DFT results

Calculations on Ag₆ScY₂ (C2/m) with r2SCAN meta-GGA yield an imaginary part of the interband dielectric function at 0.5 eV of 70, an imaginary part of the interband dielectric function at 0.75 eV of 36, an imaginary part of the interband dielectric function at 1 eV of 30, an imaginary part of the interband dielectric function at 1.25 eV of 21, an imaginary part of the interband dielectric function at 1.5 eV of 19 and an imaginary part of the interband dielectric function at 2 eV of 11.
With r2SCAN meta-GGA, we obtain for AlZn₂PdIr₂Zr₃ (Amm2) an imaginary part of the interband dielectric function at 0.5 eV of 119, an imaginary part of the interband dielectric function at 0.75 eV of 48, an imaginary part of the interband dielectric function at 1 eV of 30, an imaginary part of the interband dielectric function at 1.25 eV of 21, an imaginary part of the interband dielectric function at 1.5 eV of 16 and an imaginary part of the interband dielectric function at 2 eV of 22.